Computed values

[evGW0@r2SCAN] GeSeS (Pmmn, orthorhombic), 4/4 SL: theoretical electronic band gap = 1.4 eV
[PBEsol] AuAgTi2 (P2/m, monoclinic), 2/2 SL: theoretical electronic band gap = 0.0 eV
[optB88-vdW] MgZn3Hg2TeSSe4 (Cm), 2 + 2 superlattice: theoretical electronic band gap = 0.5 eV
[PBEsol] MnFeCo6Ga4 (Cmmm), 1 + 1 superlattice: theoretical electronic band gap = 0.0 eV
[HSE06] HfRh (Pm-3m): theoretical electronic band gap = 0.0 eV [lab value: HfRh (phase not stated): band gap 0 eV (a metal, no gap)]
[MN15-L] ordered SrPt2Sn0.5Ge0.5Si (P-4m2, tetragonal), 1/1 SL: theoretical electronic band gap = 0.0 eV
[HSE06+D3(BJ)] Ni3GeTe2, nanosheet, double layer, interlayer rotation 180°, Te–Te eclipsed across the interface: theoretical electronic band gap = 0.0 eV
[HSE06] ordered Ta0.5Nb0.5As0.5P0.5 (Cm, monoclinic), 1/1 SL: theoretical electronic band gap = 0.0 eV
[r2SCAN] TaVNi6 (Pmm2), 1 + 1 superlattice: theoretical electronic band gap = 0.0 eV
[PBEsol] Sn2In2Ir (P4/nbm, tetragonal), 2/2 SL: theoretical electronic band gap = 0.0 eV
[MS0] Hf2ZnN (R-3m): theoretical electronic band gap = 0.0 eV
[HSE06] Lu2SbBi (R-3m, rhombohedral): theoretical electronic band gap = 0.0 eV
[mBEEF] Fe3Cr3N2 (P312, trigonal), 2/2 SL: theoretical electronic band gap = 0.0 eV
[r2SCAN] MnP-type zirconium monotelluride: theoretical electronic band gap = 0.0 eV
[PBEsol+DMFT] CdCoNiIn (F-43m) (remark: not the ground state): theoretical electronic band gap = 0.0 eV
[HSE06] MnTa4P (P4/mcc, tetragonal): theoretical electronic band gap = 0.0 eV